1. Mo(110) (clean surface), surface Mo atom (bonded to H and 10 Mo, and to C of the adsorbate; level with the adsorbate-free surface's top heavy atom; one of 2 alike) beside intact adsorbed Pt(MeCp)Me3, adsorbed at a surface density of 0.89 × 10¹⁴ per cm²: r²SCAN+rVV10 (remark: partly dissociated, with a bond stretched by over 18%) Mo-H bond distance 2.02 Å, shortest Mo–Mo bond length 2.61 Å, longest Mo–Mo bond length 3.17 Å, d(Mo–C_ads) 2.29 Å